Computed values

| crystal | symmetry | functional | result |
|---|---|---|---|
| TaNb2AlB8 | P6/mmm | AM05 | enthalpy of formation -0.58 eV per atom |
| Hg4S5Zn | I-4m2, No. 119 | DFT (PBEsol) | GH 18.16 GPa; isotropic Young's modulus in the Voigt–Reuss–Hill (VRH) scheme 49.75 GPa; c11 92.32 GPa; c12 39.50 GPa; c13 57.26 GPa; c33 79.05 GPa |